{"compound": "NbP", "space_group": "I41md", "system": "-1% biaxial strain in the (001) plane", "method": "GGA-PBEsol", "lattice strain perpendicular to the (001) planes [%]": 1.038}
{"compound": "SnHg2Se4", "space_group": "I-4", "system": "biaxial ε∥ = -2%, (001) plane", "method": "LDA", "lattice strain perpendicular to the (001) planes [%]": 2.420}
{"compound": "NiCoHfSi2", "space_group": "I-4m2", "system": "biaxial ε∥ = -0.8%, (001) plane", "method": "r²SCAN", "lattice strain perpendicular to the (001) planes [%]": 0.736}
{"compound": "tetragonal SrTiO3", "space_group": "I4/mcm", "system": "-1% biaxial strain in the (001) plane", "method": "GGA-PBE", "lattice strain perpendicular to the (001) planes [%]": 0.743}